Calculated properties

compound  case  functional  remark  increase in s-electron count within the atomic sphere relative to the same atom without the defect
amorphous-phase InGaZnO4  In atom (with a share of the trapped electrons; neighbours O at 2.16, 2.18 and 2.32 Å; H at 2.12 Å; nearest metal Zn at 2.63 Å; 1.94 Å from the defect) at an O vacancy holding one H (charge -1; as H on metal; the missing O was bonded to 2 In and 1 Zn; nearest metals In at 1.9 Å, Zn at 2.2 Å, In at 2.2 Å, Ga at 3.3 Å and Ga at 3.6 Å)  r2SCAN meta-GGA  a learned potential made the glass; it may ionize in a larger cell; metals trap two of the electrons, and in HSE06 such forms are almost never as stable as charge +1; includes a lasting rearrangement of the glass  0.23
a-In-Ga-O (cation ratio In:Ga = 1:5)  In atom (with a share of the trapped electrons; neighbours O at 2.23, 2.43, 2.44 and 2.44 Å; nearest metal Ga at 3.04 Å; 2.01 Å from the defect) at an O vacancy holding one H (charge -1; as H on metal; the missing O was bonded to 1 In and 2 Ga; nearest metals Ga at 1.9 Å, In at 2.0 Å, Ga at 2.4 Å, Ga at 3.4 Å and Ga at 3.6 Å)  r2SCAN meta-GGA  a learned potential made the glass; metals trap two of the electrons, and in HSE06 such forms are almost never as stable as charge +1  0.35
a-Ga-Zn-O (cation ratio Ga:Zn = 2:1)  Ga atom (with a share of the trapped electrons; neighbours O at 1.86, 1.94 and 1.95 Å; nearest metal Ga at 2.53 Å; 1.42 Å from the defect) at an O vacancy holding one H (charge -1; as H on metal; the missing O was bonded to 3 Ga; nearest metals Ga at 1.4 Å, Ga at 1.6 Å, Ga at 2.2 Å, Ga at 3.4 Å and Zn at 3.4 Å)  r2SCAN meta-GGA  a learned potential made the glass; metals trap two of the electrons, and in HSE06 such forms are almost never as stable as charge +1  0.10
amorphous InGaZnO_x (In/Ga/Zn molar ratio 1/1/2)  In atom (with a share of the trapped electrons; neighbours O at 2.16, 2.19, 2.30, 2.56 and 2.57 Å; nearest metal Zn at 2.77 Å; 2.01 Å from the defect) at an O vacancy (charge 0; the missing O was bonded to 2 In and 2 Zn; nearest metals Zn at 1.7 Å, In at 2.0 Å, In at 2.1 Å, Zn at 2.4 Å and In at 3.2 Å)  r2SCAN meta-GGA  a learned potential made the glass  0.12